BaFePtO₆ [P3̄1c]; MACE-MPA-0 (machine-learned potential) (remark: without LO-TO splitting); highest phonon wavenumber at q = 0 (without LO–TO splitting) 574 cm⁻¹
Ru3CoNi4 [P4/mmm]; PET-OMat-S (machine-learned potential); isotropic shear modulus μ (Hill approximation) 104.0 GPa; E_Hill 270.2 GPa; elastic stiffness coefficient c11 350.9 GPa; elastic stiffness coefficient c12 156.7 GPa; elastic stiffness coefficient c13 178.5 GPa; elastic stiffness coefficient c33 288.4 GPa
ordered Ga₀.₆Al₀.₄P₀.₂Sb₀.₈ [R3m], uniaxial strain ε = -2.4% along [112̄0]; DFT (PBEsol); near-Fermi-level density of states (DOS, window half-width ≈ 0.2 eV) 0.028 states/eV per atom; strain-induced change in total energy 4.068 meV per atom; tension-positive uniaxial stress -2.012 GPa
MnCo4Al2Cd [Pmmm]; PET-OMat-S (machine-learned potential); minimum optical phonon frequency ω_min at the Γ point (imaginary modes negative) 71.34 cm⁻¹